Crystal, Symmetry, Case, Method, Result
LAH, P2_12_12, -, r2SCAN meta-GGA, bulk modulus K 43 GPa
KNa2MnGa2O6(OH)4, P1, -, r2SCAN meta-GGA, density 2.97 g/cm3; energy above the convex hull of competing phases 43 meV per atom; cohesion energy 4.06 eV atom⁻¹
BiWO4, P-1, -, r2SCAN+U, largest atomic magnetic moment 0.38 μB; net magnetization 0.00 T; energetic preference for ferromagnetism over the lowest-lying alternative ordering -13.5 meV per magnetic atom
HfMoCo5ZnGa2, C2/m, -, r2SCAN meta-GGA, total magnetic moment per atom 0.00 μ_B/atom
Li2Y2FeS5, P2_1/m, -, r2SCAN meta-GGA, average volume per atom 21.0 A^3/atom
Ag3GaSiO5, P3, -, r2SCAN meta-GGA, average volume per atom 19.5 A^3/atom
CoNi3B2, Fmm2, "double counting: fixed, bands: r2scan, kelvin: 600", r2SCAN+DMFT at 600 K with a fixed double counting, "smaller of the magnetic-ion shares of the valence and conduction band edge states in DMFT, taken as 0 when no gap exists or a wide band sets it 0.00 %"
SrSn2O5, Pbam, -, r2SCAN+rVV10, theoretical band gap 2.82 eV
Pb2BiO6, P-3, -, r2SCAN meta-GGA, ΔEf -0.93 eV atom⁻¹
TaNb3N4, P-6m2, -, r2SCAN meta-GGA, bulk modulus K 339 GPa
Fe4SiAs3, P6_3/mmc, (11-20) slab, r2SCAN meta-GGA, surface energy σ 0.98 J/m2
La2Sn2Te, Amm2, -, r2SCAN meta-GGA, total magnetic moment per atom 0.00 μ_B/atom
Fe5Co3Ni2, R-3m, (11-20) slab, r2SCAN meta-GGA, WF 4.81 eV
ScTiCN, R3m, (10-14) slab, r2SCAN meta-GGA, surface energy σ 1.45 J/m2
rubidium polyphosphate, P2_1/c, -, r2SCAN meta-GGA, G-modulus 15 GPa; Young's modulus 38 GPa
Ag3RuS8, R-3, -, derived from the RPA on formation and cohesion (on r2SCAN's orbitals), formation energy per sulfur atom in the random phase approximation -0.21 eV
CsSc3In3(NO2)F20, P-1, start: r²SCAN, GW (G₀W₀@r2SCAN), theoretical band gap 8.57 eV
Ba3CeNi2O9, P6_3/mmc, -, HSE06 hybrid DFT, total magnetic moment per atom 0.00 μ_B/atom
HfFe3As4, Pm, "double counting: fixed, bands: r2scan, kelvin: 600", r2SCAN+DMFT at 600 K with a fixed double counting, "smaller of the magnetic-ion shares of the valence and conduction band edge states in DMFT, taken as 0 when no gap exists or a wide band sets it 0.00 %"
ilmenite-type MgMnO3, -, -, r2SCAN+U, theoretical lowest direct bandgap 2.69 eV
Y3O3TeCl, R3m, -, r2SCAN+rVV10, average volume per atom 19.0 A^3/atom
Fe5Co2Al7, P4/mmm, -, r2SCAN meta-GGA, total magnetic moment per atom 0.00 μ_B/atom
Au2RuO3, C2/m, -, r2SCAN meta-GGA, largest atomic magnetic moment 0.80 μB; net magnetization 0.00 T; energetic preference for ferromagnetism over the lowest-lying alternative ordering -39 meV per magnetic atom
Ba2CaSe, P4/nmm, -, r2SCAN meta-GGA, largest atomic magnetic moment 0.12 μB; net magnetization 0.01 T; magnitude of the spin polarisation P at the Fermi energy 34 %; energetic preference for ferromagnetism over the lowest-lying alternative ordering 152 meV per magnetic atom